Calculated properties

Formula	Space group	Case	Method	Remark	¹⁷O A-tensor eigenvalue of smallest magnitude [MHz]	Intermediate-magnitude principal value of the ¹⁷O hyperfine tensor [MHz]	Largest-magnitude principal value of the ¹⁷O hyperfine tensor [MHz]	Core correction A$_{1c}$ to the ¹⁷O Fermi-contact hyperfine coupling [MHz]
alpha-quartz SiO2	P3221	As on Si's site next to interstitial H, charge +1, spin 1/2, about C1 symmetry, nucleus: O with 2 Si at 1.60 to 1.61 Å, 4.13 Å from the atom with the most spin	DFT-HSE06	this charge is never the stable one	-2.62	-2.71	-9.71	1.77